Calculated properties

Crystal  Space group  Case  Method  Result
Ba7Ta8O24  Pm-3m  compare: mixture  DFT (PBEsol)  volume in PBEsol 13.63 Å³ per atom; formation energy in PBEsol -3.023 eV per atom
RbKBa5Nb8O26  P4/mmm  compare: mixture  DFT (PBEsol)  volume in PBEsol 15.49 Å³ per atom; formation energy in PBEsol -2.847 eV per atom
Zr4Mn3Fe3Co2  P-6m2  compare: elements  DFT (PBEsol)  volume in PBEsol 13.52 Å³ per atom; formation energy in PBEsol -0.267 eV per atom; largest moment on an atom in PBEsol 1.38 μB
Ti5Ta3N8  Im-3m  compare: mixture  DFT (PBEsol)  volume in PBEsol 9.77 Å³ per atom; formation energy in PBEsol -1.626 eV per atom
Ca18Mg5PtO24  P-1  compare: mixture  DFT (PBEsol)  volume in PBEsol 12.67 Å³ per atom; formation energy in PBEsol -2.789 eV per atom
Mo6NiZn3N2  P21  compare: mixture  DFT (PBEsol)  volume in PBEsol 12.49 Å³ per atom; formation energy in PBEsol -0.281 eV per atom
Lu2Hf2N  P-3m1  compare: mixture  DFT (PBEsol)  volume in PBEsol 19.51 Å³ per atom; formation energy in PBEsol -0.707 eV per atom; largest moment on an atom in PBEsol 0.00 μB